DFT results

Task: estimate the DFT-HSE06 result for a substitutional aluminum impurity at the gallium site (site 3 of 3) in ordered In0.125Ga0.875Sb (No. 42) (14.3% Al).
Answer: a-axis length 8.756 Å, b-axis lattice constant 17.52 Å, cell parameter along the c axis 12.39 Å, average distance from the dopant site to its 4 nearest neighbors 2.668 Å and ΔV_atom/V_atom 0.181 %

Task: estimate the DFT-PBEsol result for L12 VPd3.
Answer: a-axis length 3.838 Å

Task: estimate the DFT-PBEsol result for a substitutional niobium impurity at the tantalum site in TaMnPt2 (No. 139) (1 in 9).
Answer: a-axis length 3.860 Å, cell parameter along the c axis 7.899 Å, average distance from the dopant site to its 12 nearest neighbors 2.750 Å and ΔV_atom/V_atom 0.046 %

Task: estimate the DFT-r2SCAN result for P substituting for Se (next to 1 Mg and 3 Zn) in Mg2Zn2Se3Te (Cm) (1 in 12).
Answer: a-axis length 13.87 Å, b-axis lattice constant 4.106 Å, cell parameter along the c axis 7.350 Å, average distance from the dopant site to its 4 nearest neighbors 2.358 Å and ΔV_atom/V_atom -0.776 %

Task: estimate the DFT-PBEsol result for Co3AgCu2 (Cm).
Answer: a-axis length 13.27 Å, b-axis lattice constant 2.566 Å and cell parameter along the c axis 4.417 Å

Task: estimate the DFT-r2SCAN result for C substituting for P in Ga2AlN2P (P63mc) (1 in 6).
Answer: a-axis length 3.323 Å, cell parameter along the c axis 16.57 Å, average distance from the dopant site to its 4 nearest neighbors 1.950 Å and ΔV_atom/V_atom -3.384 %

Task: estimate the DFT-PBEsol result for Sr3Ag11 (No. 12).
Answer: a-axis length 14.40 Å, b-axis lattice constant 9.767 Å and cell parameter along the c axis 4.595 Å

Task: estimate the DFT-r2SCAN result for ordered Mg0.25Hg0.25Zn0.5Te (No. 160).
Answer: a-axis length 4.454 Å and cell parameter along the c axis 44.02 Å